First-principles data

Within r²SCAN, an O atom (neighbours Ga at 1.81 Å (which has 4 O), Zn at 1.95 Å (5 O), In at 2.16 Å (5 O); 3.08 Å from the defect) at an O vacancy holding one H (charge +1; as H on metal; the missing O was bonded to 2 In, 1 Ga and 1 Zn; nearest metals Ga at 1.8 Å, In at 2.2 Å, In at 2.6 Å, Zn at 3.6 Å and Zn at 3.7 Å) in low-density amorphous InGaZnO4 (5.53 g/cm³) (remark: not checked against measurements; a learned potential made the glass; includes a lasting rearrangement of the glass; without the cell's charged background, about 0.2 eV higher per unit of positive charge; with the core hole its sign may differ) is found to have an initial-state ΔBE(O 1s) vs. the O mean in the defect-free film of -0.65 eV and an O 1s binding energy shift without final-state effects, relative to the same atom in the absence of the defect of -0.85 eV.